Calculated properties

Calculations on Ba2LuScAu2Te6 (C2/m) with PBEsol (remark: doubtful: the cell and its end members may not have kept one structure) yield a ΔH_mix relative to BaScAuTe3 (Cmcm) and BaLuAuTe3 (Cmcm) of -0.321 meV per atom.